Simulation summary

Task: estimate the r2SCAN result for Cs3CrTe3 in No. 193.
Answer: formation energy -0.89 eV/atom